Calculations on AsCd4ISe2 (Ama2) with B1WC yield a calculated bandgap energy of 0.7 eV.

With r²SCAN, we obtain for C2NbZr (P-3m1) a DOS within ~0.4 eV of E_F of 0.265 states/eV per atom, an isotropic shear modulus μ (Hill approximation) of 199.1 GPa, a Hill-averaged Young's modulus of 479.1 GPa, a second-order elastic constant C11 of 525.3 GPa, a second-order elastic constant C12 of 129.2 GPa and a second-order elastic constant C13 of 149.6 GPa. In the lab, Zr0.5Nb0.5C (alloy, Fm-3m) shows a Young's modulus of 451 GPa (before irradiation).